Ge2 Zn1 (Fm3̄m, no. 225)
functional: GGA-PBEsol
isotropically averaged Drude plasma energy: 9.058 eV
ρ × λ (directional average): 8.266 10⁻¹⁶ Ω m²

C2 Hf1 N2 Nb3 (Pmmm, no. 47)
functional: GGA-PBEsol
E_form: -1.04 eV/atom

Fe1 Mn1 Nb4 Ta4 (Cmmm, no. 65)
functional: GGA-PBEsol
remark: doubtful: it relaxed to a cell whose proportions differ from the given one's by over 8%
bulk elastic modulus: 211 GPa

Hf2 O8 Pb1 Sn1 (C2, no. 5)
functional: GGA-PBEsol
calculated band gap Eg: 1.92 eV